r²SCAN predicts that a dilute Te impurity in cubic WMo in Fd-3m has a solution energy of Te of 2.18 eV, a solution enthalpy ΔH_sol of Te at the solid solubility limit of 2.71 eV and a ΔV_rel(Te) of 3.4 Å³.